Simulation summary

CuC₂O₂N₂H₁₀Cl₂ [P-1, triclinic] was studied in r²SCAN+rVV10, where its hydrostatic pressure coefficient of the energy gap equals -63.9 meV/GPa, its calculated band-gap deformation potential dE_g/d ln V equals 1.37 eV, its calculated dE_g^dir/d ln V equals 1.00 eV, its logarithmic volume derivative of the magnetic moment equals 0.19 and its incompressibility K equals 21.4 GPa.